First-principles data

Crystal	Space group	Functional	Remark	Bulk modulus [GPa]	expt.
ordered AlAs0.6Sb0.4	R3m, no. 160	PET-MAD-S 1.6+D3(BJ) (machine-learned potential)	-	62	-
ScGa6AlN8	P-42m, no. 111	GGA-PBEsol	-	182	-
Mo6AgNi	Pm-3, no. 200	HSE	-	251	-
Ba3SiO	Imma, no. 74	GGA-PBEsol	-	42	-
In6PSb3As2	C2, no. 5	GGA-PBEsol	-	50	-
ordered AlP0.75As0.25	P-4m2, no. 115	GGA-PBEsol	-	83	-
CaO	F-43m	AFQMC	-	77	CaO (Fm-3m): bulk modulus = 113 GPa
CoAu2CuSn2	Immm	HSE	not the ground state; doubtful	94	-
Gd3ScO	Pm-3m	GGA-PBEsol	not the ground state	69	-
Ti3TaIn2	P-3m1, no. 164	HSE	-	131	-
PbGe3	R3m, no. 160	PET-MAD-S 1.6 (machine-learned potential)	-	51	-
In2SnGeS4	P2/m, no. 10	GGA-PBEsol	-	66	-
Cu2CdPbS4	I-42m, no. 121	GGA-PBEsol	-	68	-
ScNi2Pb	Fm-3m, no. 225	HSE	-	127	-
P2Se3	P-3m1	DFT-LDA	-	49	-
Ti2CAs	P63/mmc, no. 194	GGA-PBEsol	-	182	-